DFT results

## trigonal strontium arsenide (Sr₃As₂) (space group P3̄m1)
TASK results
electron effective mass: 0.43 mₑ

## orthorhombic Ba₃CdO₄ (space group Cmmm)
SOGGA results
electron effective mass: 0.31 mₑ

## In2WO6 (space group P-31m)
LAK results
remark: doubtful
electron effective mass: 0.90 mₑ

## rhombohedral Rb₃MoO₃F₃ (space group R3)
LDA results
electron effective mass: 2.57 mₑ

## cubic LaSeCl (space group F4̄3m)
r2SCAN results
electron effective mass: 2.71 mₑ

## cubic lithium oxide (Li₂O) (space group Fm3̄m), uniaxial strain ε = +1.5% along [111]
r2SCAN results
electron effective mass: 0.52 mₑ

## Na2AuCuSe2 (space group C2/m)
TASK results
electron effective mass: 0.41 mₑ

## rhombohedral K₅AuBi₂ (space group R3̄m)
r2SCAN results
electron effective mass: 0.17 mₑ

## rhombohedral Sr₂AuO₂I (space group R3̄m)
PBEsol+D3(BJ) results
electron effective mass: 0.61 mₑ

## triclinic In₂SnSi₃O₁₁ (space group P1)
rVV10 results
electron effective mass: 0.46 mₑ

## hexagonal ThIn₂F₆ (space group P6̄2m)
PBEsol results
electron effective mass: 0.55 mₑ

## TlBiF4 (space group R-3m)
r2SCAN results
electron effective mass: 0.56 mₑ

## cubic Ta₃VPt₄Al₄ (space group P4̄3m)
PBEsol results
remark: doubtful: the gap is so narrow that the bands may be inverted
electron effective mass: 0.12 mₑ

## tetragonal Cs₂PbBr₃I (space group I4mm)
TASK results
electron effective mass: 0.29 mₑ

## rhombohedral ordered Cd₀.₇₅Zn₀.₂₅S₀.₇₅Te₀.₂₅ (space group R3m)
TASK results
electron effective mass: 0.20 mₑ

## La2Ti2GeO9 (space group C2/m)
HISS results
remark: doubtful
electron effective mass: 2.04 mₑ

## tetragonal NaCuHgSnS₄ (space group I4̄)
AM05 results
remark: doubtful: the gap is so narrow that the bands may be inverted
electron effective mass: 0.08 mₑ

## CdZn4SeTe4 (space group R3m)
r2SCAN results
electron effective mass: 0.13 mₑ

## monoclinic Li₂InBiTe₄ (space group P2/m)
HISS+SOC results
electron effective mass: 0.35 mₑ

## hexagonal Na₂LiAs (space group P6₃/mmc)
r2SCAN results
electron effective mass: 0.15 mₑ

## tetragonal Li₂BaSbP (space group I4mm)
r2SCAN results
remark: doubtful: the gap is so narrow that the bands may be inverted
electron effective mass: 0.40 mₑ

## tetragonal Ba₄PbTeSe₄ (space group I4/m)
PBEsol results
remark: doubtful
electron effective mass: 0.44 mₑ

## MgTl2SnS4 (space group I-42m)
AK13 results
electron effective mass: 0.47 mₑ

## Sb2OSe2 (space group Cmc21)
vdW-DF2 results
electron effective mass: 0.30 mₑ

## tetragonal ordered Sc₀.₈₇₅Al₀.₁₂₅N (space group I4/mmm)
r2SCAN results
electron effective mass: 0.25 mₑ

## trigonal YTlGeCl₆ (space group P312)
LDA results
electron effective mass: 1.16 mₑ

## rhombohedral PbBi₂S₄ (space group R3̄m)
rVV10 results
electron effective mass: 0.21 mₑ

## tetragonal Ca₄AsSbO (space group I4mm)
LDA results
electron effective mass: 0.21 mₑ

## Ga3Al3P2As4 (space group P3m1)
r²SCAN+D3(BJ) results
electron effective mass: 0.18 mₑ

## monoclinic BaSnS₂ (space group Pm)
optB88-vdW results
electron effective mass: 0.37 mₑ

## orthorhombic CuAlSTe (space group I2₁2₁2₁)
SCAN results
electron effective mass: 0.23 mₑ

## tetragonal K₂CdSiTe₄ (space group I4̄2m)
PBEsol results
electron effective mass: 0.33 mₑ